compound  space group  system  theory  remark  result
fivefold site of ScF₃(100)  -  ligand transfer F* + SiHCl(CH3)2 → Cl* + SiHF(CH3)2, which hands Cl to a top Sc atom (originally bonded to 5 F), 1.62 nm² cell  rev-vdW-DF2//r²SCAN+rVV10  not checked against measurements  lowest bound-state energy found, referenced to the separated reactants -1.32 eV; ΔE from the most strongly bound state found to the isolated products 1.09 eV
3C-silicon carbide  F4̄3m, cubic  carbon-site sulfur, charge +1, 1 unpaired electron, no free-carrier scattering, 1e20 defects/cm³  r²SCAN + T-matrix and Boltzmann transport  this method missed its lab check on dopants that give free carriers; the defect's scattering is probably a little low; leaves out scattering by the defect's spin or reorientation; may not be converged in the phonon mesh; sensitive to a small gap between the defect's levels  lattice thermal conductivity κL at 300 K including only the force-constant perturbation of the defect 344 W/(m·K)
gallium arsenide  -  gallium-site tungsten, charge 0, spin 1/2, about D2d symmetry, nucleus: As with 1 W at 2.45 Å and 3 Ga at 2.47 Å, 2.45 Å from the atom with the most spin, mean of 4 alike  r²SCAN on HSE06 geometries  the ground state is unsure; the isotropic part lacks core polarization; in a test radical the isotropic part was over 25% off the all-electron value  Fermi contact hyperfine constant of ⁷⁵As -34.5 MHz; ⁷⁵As anisotropic hyperfine constant b (A∥ = a + 2b) -3.03 MHz
aluminum antimonide  -  interstitial argon atom  r²SCAN+rVV10  -  Bader charge of the Ar atom in charge state 0 -0.22 e
interstitial Mo in amorphous ZrO₂  -  charge 0, mean over cells' lowest sites  HSE06 on r²SCAN geometries  not checked against measurements; a learned potential made the glass; an electronic state is unsure  solution energy referenced to the isolated Mo atom -2.19 eV
amorphous Ga-Zn oxide (Ga:Zn = 1:5)  -  O atom (bonded to 2 Ga and 1 Zn at 1.88 to 1.92 Å), defect-free, quenched sample 4  LAK on r²SCAN geometries  such values missed their lab check; a learned potential made the glass  ¹⁷O NMR quadrupolar coupling parameter C_Q 4.58 MHz
Sc(OAc)₂ + OAc dissociation channel of the isolated Sc(OAc)₃ molecule  -  -  ωB97M-V//ωB97X-D3(BJ)  not checked against measurements  bond dissociation energy at 0 K 5.79 eV
a-Ga-Zn-O (cation ratio Ga:Zn = 1:1)  -  Zn atom (bonded to 4 O at 1.85 to 2.14 Å), defect-free, quenched sample 7  r²SCAN with semicore states  such values missed their lab check; a learned potential made the glass  ⁶⁷Zn quadrupolar coupling constant C_Q 39.0 MHz
single germanium vacancy near the boundary between SiO₂ and (001) Si₀.₅Ge₀.₅ pseudomorphically strained to silicon  -  9.0 Å into the Si0.5Ge0.5 from interface 2, at a site bonded to 2 Ge + 2 Si, Fermi level at the VBM of Si0.5Ge0.5, against Ge  HISS  one site in one model; the defect moves or rebonds away from this site; not checked against measurements  E^f (q = -3) 6.45 eV
one Ag adatom on monolayer WSe₂ stretched biaxially by 3%  -  -  r²SCAN+rVV10  -  nearest-neighbor Se distance at the lowest-energy site 2.87 Å; adsorption height at the most stable site, measured from the clean surface's topmost atom 2.11 Å; Bader charge in the ground-state adsorption site 0.14 e; adatom local spin magnetic moment, magnitude, by Hirshfeld analysis at the energetically most favorable site 0.52 Bohr magnetons
polar orthorhombic (Pca21) ZrO₂ with La on 6.25% of the cation sites and compensating vacancies on 1.56% of the O sites  -  (111) film at 0% biaxial strain, one quasi-random Zr30La2O63 cell, lowest unconstrained path found for polarization reversal in 32 formula units  r²SCAN  not checked against measurements  activation barrier for ferroelectric switching 27.9 meV per formula unit
dissociation of adsorbed Al(CH₃CH(CH₂)CH₃)I into adsorbed Al(CH₃CH(CH₂)CH₃) and an adsorbed I atom on Al-terminated D023-ZrAl₃(110)  -  -  harmonic transition-state theory on r²SCAN+rVV10//rev-vdW-DF2  the same calculation in rev-vdW-DF2 missed its lab check on barriers  log10(kf/s⁻¹) at 200 °C 12.1; log10(kf/s⁻¹) at 300 °C 12.1; log10(kf/s⁻¹) at 400 °C 12.2; log10 kb (s⁻¹ per site, unit coverages) at 300 °C 11.6